Ta₂W₂CN₃ (P3m1), (112̄0)-oriented surface, 7.3 Å film by PBEsol -> vacuum work function 4.65 eV